compound & space group & system & method & remark & result \\
\hline
ordered Ge₀.₂₅Si₀.₇₅ & #115 & +1.6% uniaxial strain along [100] & r2SCAN meta-GGA & - & volume 21 Å³/atom \\
Be3CdS3Se & R3m & - & PET-MAD-S 1.6+D3(BJ) (machine-learned potential) & without LO-TO splitting & highest zone-center phonon frequency 637 cm-1 \\
Ga₄AlPSb₄ & #160 & - & r2SCAN meta-GGA & - & lattice constant a 4.254 Å; lattice constant c 52.12 Å; density 5.026 g/cm³; mean distance to the nearest neighbour 2.566 Å \\
Y₃LuZn₂In₂ & #107 & - & rVV10 & - & density of states within about 0.4 eV of the Fermi level 0.681 states/eV per atom \\
Ag₂TlPO₄ & #121 & - & HSEsol & - & calculated smallest direct gap 3.301 eV; hole mass (harmonic mean over directions) 1.326 m_e; elastic constant C11 89.54 GPa; elastic constant C12 104.7 GPa; elastic constant C13 68.19 GPa; elastic constant C33 72.89 GPa \\
BaCaOS & #186 & - & mTASK & - & mean electron effective mass 1.32 m_e \\
CrRu₂Pb & #166 & on the lattice of CrRu2Sn & optB86b-vdW & - & net magnetic moment 0.0 μB/atom \\
B₂Al₅As₄Sb₃ & #160 & - & r2SCAN meta-GGA & without LO-TO splitting & highest zone-center phonon frequency 576 cm-1 \\